| crystal | system | theory | remark | adsorption energy before reaction (negative if bound) [eV] | reaction energy (from the separated reactants to the separated products) [eV] | reaction energy (from the separated reactants to the separated products, at the best site found) [eV] | reaction energy (from the separated reactants to the adsorbed products, before desorption) [eV] | desorption energy of the gaseous product [eV] |
|---|---|---|---|---|---|---|---|---|
| α-cristobalite SiO2(101) with 4.9 single silanols per nm² | reaction O-ZrCl3* + NH3 → O-ZrCl2(NH2)* + HCl (co-reactant's ligand exchange; following O-H* + ZrCl4 → O-ZrCl3* + HCl; the grafted Zr is bonded to one O and one OH of the surface), 1.63 nm² cell | RPBE//r2SCAN+rVV10 | not checked against measurements | -0.71 | 0.89 | 0.78 | 0.96 | -0.08 |